Calculated properties

At the r2SCAN+U level, MnMoF5 in C2/c shows an enthalpy of formation of -2.75 eV/atom. According to an optimally tuned hybrid (PBE-based), calcite-type ScBO3 in R-3c has a min. direct gap minus Eg (optimally tuned hybrid DFT) of 0.00 eV, a tuned amount of Fock exchange in the short range of 32.0 % and a mean-square spread of the Wannier orbital chosen for optimal tuning of 0.92 Å². At the r2SCAN+rVV10 level, the rubidium gold telluride RbAuTe in Pmma, No. 51 shows a density of 6.41 g/cc, a decomposition energy (negative if stable) of -52 meV/atom and an E_coh of 3.12 eV/atom. According to HSE06, ordered Cs0.5Rb0.5AuI3 in I-4m2, No. 119 has a theoretical minimum direct band gap of 0.75 eV. According to HSE06, anti-Ruddlesden–Popper As2Ba4O in I4/mmm, No. 139 has a theoretical minimum direct band gap of 1.25 eV and a density of 5.16 g/cc. According to r2SCAN+rVV10, GaAsO3 in Pnma has an enthalpy of formation of -1.57 eV/atom. At the r²SCAN level, Cs2F2Fe2O3 in R32, No. 155 shows a net spin moment of 0.00 μB per atom. At the r²SCAN level, the chromium rhodium sulfide Cr2RhS4 in Fd-3m, No. 227 shows a maximum local moment m_max of 2.58 μ_B, a magnetic polarization J of 0.33 T and a magnitude of the spin polarization at the Fermi level of 43 %. According to HSE06, the copper gold iodide CuAuI2 in I-42d, No. 122 has a theoretical bandgap of 1.52 eV. According to r²SCAN, the potassium copper telluride KCuTe2 in P4/nmm, No. 129 has a density of 5.02 g/cc, a decomposition energy (negative if stable) of 16 meV/atom, an E_coh of 2.89 eV/atom and a density of states at the Fermi level of 0.40 per eV per atom. At the r2SCAN+rVV10 level, Ba3P2Se8 in C2/c, No. 15 shows a net spin moment of 0.00 μB per atom. At the r²SCAN level, Ba2CeTaO6 in C2/m shows a density of 7.20 g/cc, a decomposition energy (negative if stable) of -49 meV/atom and an E_coh of 6.69 eV/atom. At the r²SCAN level, the barium lanthanum tantalum oxide Ba2LaTaO6 in C2/m, No. 12 shows a density of 7.08 g/cc and an E_coh of 6.68 eV/atom. According to HSE06, the bismuth antimonide BiSb in R3m, No. 160 has a theoretical minimum direct band gap of 0.46 eV. According to HSE06, FLuO in P4/nmm, No. 129 has a theoretical minimum direct band gap of 6.54 eV, a density of 8.72 g/cc and a decomposition energy (negative if stable) of 111 meV/atom. At the HSE06 level, CsTlAl2O4 in F-43m shows a theoretical bandgap of 4.56 eV. At the r²SCAN level, the cerium neptunium oxide Ce2NpO6 in P-3m1, No. 164 (remark: the magnetic order is undecided) shows a maximum local moment m_max of 2.59 μ_B, a magnetic polarization J of 0.29 T and a lowest energy among non-FM spin configurations, referenced to FM of 0.0 meV per magnetic atom. According to r²SCAN, the potassium gold sulfide K2Au4S3 in Pmmn, No. 59 has a theoretical bandgap of 1.86 eV. According to r2SCAN+rVV10, the copper telluride Cu3Te2 in P4mm, No. 99 has a net spin moment of 0.00 μB per atom. At the HSEsol level, the rubidium lutetium iodide RbLuI4 in P2/c, No. 13 shows a theoretical minimum direct band gap of 4.42 eV, a density of 4.47 g/cc and a decomposition energy (negative if stable) of 44 meV/atom. At the r2SCAN+rVV10 level, Cl4LiOTa in C2/m, No. 12 shows a bulk modulus K of 42 GPa. According to r²SCAN, the strontium copper cobalt oxide Sr2CuCoO4 in Pmmm, No. 47 has a density of 5.65 g/cc, a decomposition energy (negative if stable) of 84 meV/atom and an E_coh of 4.93 eV/atom. At the r²SCAN level, the terbium platinum germanide TbPt3Ge4 in R-3m, No. 166 shows a density of 11.48 g/cc, a decomposition energy (negative if stable) of 83 meV/atom and a density of states at the Fermi level of 0.23 per eV per atom. According to r²SCAN, AsLiMn3Te2 in P2_1/m, No. 11 has a theoretical bandgap of 1.23 eV. At the PBEsol+DMFT at 600 K level, the manganese oxide Mn5O8 in C2/m, No. 12 (double counting: following, kelvin: 600) shows a spectral weight on magnetic ions normalised to the total at the poorer edge of the DMFT energy gap, assigned 0 if there is no gap or a broad band sets it of 57 %. According to r²SCAN, CuHf3Se6 in P-31m has a net spin moment of 0.00 μB per atom. According to r²SCAN, the niobium selenide Nb2Se in C2/m, No. 12 has a density of 7.81 g/cc, a decomposition energy (negative if stable) of -21 meV/atom, an E_coh of 5.75 eV/atom and a density of states at the Fermi level of 0.53 per eV per atom. According to r2SCAN+U, the rubidium manganese fluoride Rb4Mn3F12 in Cmmm, No. 65 has an average volume per atom of 15.8 Å3/atom. At the r²SCAN level, Zr2NiIn8 intermetallic in P4/mmm, No. 123 shows a net spin moment of 0.00 μB per atom. According to r²SCAN, ZnFe4N5 in I-4 has a maximum local moment m_max of 2.93 μ_B, a magnetic polarization J of 0.00 T, a magnitude of the spin polarization at the Fermi level of 0.0 % and a lowest energy among non-FM spin configurations, referenced to FM of -292 meV per magnetic atom. According to r²SCAN, the titanium rhenium boride TiReB in Cmcm, No. 63 has an enthalpy of formation of -0.76 eV/atom. At the r2SCAN+rVV10 level, BBaH3O4 in P-1, No. 2 shows an average volume per atom of 9.9 Å3/atom.